{"formula": "C2N4NbTi5", "sg": "P3m1, No. 156", "case": "neutral niobium antisite on the titanium site (Nb(Ti)) (site 4 of 5), 48 atoms per supercell, pure elements as reference", "xc": "HSE", "remark": "doubtful: it includes the strain energy of another functional's geometry", "formation energy [eV]": 1.3}
{"formula": "CdGaInO4", "sg": "Cm, No. 8", "case": "neutral vacant indium site (Va(In)) (6-fold site), 28 atoms per supercell, pure elements as reference", "xc": "SevenNet-0 (machine-learned potential)", "formation energy [eV]": 7.5}
{"formula": "Co2PtTe4", "sg": "Fd-3m, No. 227", "case": "neutral platinum antisite on the cobalt site (Pt(Co)), 28 atoms per supercell, pure elements as reference", "xc": "r²SCAN+rVV10", "formation energy [eV]": -0.6}
{"formula": "PdO2F2", "sg": "P-1", "case": "neutral F vacancy (site 2 of 2), 30-atom cell, from the pure elements", "xc": "r²SCAN+rVV10", "formation energy [eV]": 3.1}
{"formula": "Hf2NbO8Ti", "sg": "P1, No. 1", "case": "neutral vacant hafnium site (Va(Hf)) (site 1 of 2), 36 atoms per supercell, pure elements as reference", "xc": "GGA-PBEsol", "remark": "doubtful", "formation energy [eV]": 6.5}
{"formula": "C6NbTa2W3", "sg": "Cm, No. 8", "case": "neutral vacant tantalum site (Va(Ta)) (site 2 of 2), 24 atoms per supercell, pure elements as reference", "xc": "GGA-PBEsol", "formation energy [eV]": 6.3}
{"formula": "Cr2Mo", "sg": "Fd-3m, No. 227", "case": "neutral vacant molybdenum site (Va(Mo)), Mo-rich limit, 24-atom supercell", "xc": "SCAN", "remark": "doubtful: it includes the strain energy of another functional's geometry", "formation energy [eV]": 3.4}
{"formula": "Co9NbTaTi", "sg": "Amm2, No. 38", "case": "neutral vacant cobalt site (Va(Co)) (next to 8 Co, 2 Nb and 2 Ta), 24 atoms per supercell, pure elements as reference", "xc": "MACE-MPA-0 (machine-learned potential)", "remark": "doubtful: the cells may differ in a second way, such as a distortion that only some of them made, so their differences needn't come from the stated change", "formation energy [eV]": 1.8}
{"formula": "La8P3Se5", "sg": "R-3m", "case": "neutral Se-on-P antisite, 32-atom cell, from the pure elements", "xc": "GGA-PBEsol", "formation energy [eV]": -0.7}
{"formula": "K3NaP2O6F2", "sg": "P-3m1", "case": "neutral F vacancy, 42-atom cell, from the pure elements", "xc": "HSE", "formation energy [eV]": 5.6}
{"formula": "Cu4Rh", "sg": "I4/m, No. 87", "case": "neutral interstitial oxygen (O(i)), Rh-rich limit, 30-atom supercell", "xc": "HSE", "remark": "doubtful: it includes the strain energy of another functional's geometry", "formation energy [eV]": 0.9}
{"formula": "GeSi3TiZr", "sg": "C2221, No. 20", "case": "neutral vacant silicon site (Va(Si)) (10-fold site), 36 atoms per supercell, pure elements as reference", "xc": "HSE", "remark": "doubtful: it includes the strain energy of another functional's geometry", "formation energy [eV]": 1.8}